PdMgAs (F-43m) by DFT (r2SCAN) => CIELAB lightness L* 55, CIELAB a* 44, CIELAB b* 4, C*ab 44
Hf2AuAl2 (C2/m) by DFT (r2SCAN) => CIELAB lightness L* 76, CIELAB a* 1, CIELAB b* 8, C*ab 8
CoTaB4 (P6/mmm) by DFT (r2SCAN) => CIELAB lightness L* 77, CIELAB a* 2, CIELAB b* 3, C*ab 4
NiSr2SbN (P4/mmm) by DFT (r2SCAN) => CIELAB lightness L* 73, CIELAB a* -3, CIELAB b* 11, C*ab 11
AuCu4Pt (Immm) by DFT (r2SCAN) => CIELAB lightness L* 84, CIELAB a* -1, CIELAB b* 3, C*ab 3
cubic Laves phase Pd2Ca by DFT (r2SCAN) => CIELAB lightness L* 80, CIELAB a* 1, CIELAB b* 9, C*ab 9
CuPtCl5 (C2/c) by r2SCAN+U+rVV10 => CIELAB lightness L* 59, CIELAB a* -3, CIELAB b* 5, C*ab 6
Pd4BiAs3 (Imm2) by DFT (r2SCAN) => CIELAB lightness L* 82, CIELAB a* 0.00, CIELAB b* 3, C*ab 3
Al2PtZr (Pnma) by DFT (r2SCAN) => CIELAB lightness L* 79, CIELAB a* 0.00, CIELAB b* 2, C*ab 2
Al4AuAg3Sr2 (P-4m2) by DFT (r2SCAN) => CIELAB lightness L* 87, CIELAB a* -2, CIELAB b* 5, C*ab 6
Mg2GaSn (P4/mmm) by DFT (r2SCAN) => CIELAB lightness L* 89, CIELAB a* -5, CIELAB b* -1, C*ab 5
Zn3CaSr2 (P4/mmm) by DFT (r2SCAN) => CIELAB lightness L* 82, CIELAB a* 0.00, CIELAB b* 0.00, C*ab 0.00